4H-SiC, Co_C, 4H polytype, C k site, charge state +1, off-site Co resembling an interstitial-vacancy pair, free-carrier scattering neglected, directionally averaged by r2SCAN + T-matrix and Boltzmann transport (remark: this method missed its lab check on dopants that give free carriers; the defect's scattering is probably a little low) → lattice thermal conductivity at 300 K for a defect concentration of 1 × 10¹⁷ cm⁻³ 426 W/mK, κL at 300 K with 1 × 10¹⁸ defects/cm³ 406 W/mK, κL at 300 K with 1 × 10¹⁹ defects/cm³ 303 W/mK, 300 K lattice thermal conductivity at a defect density of 1E20 cm-3 134 W/mK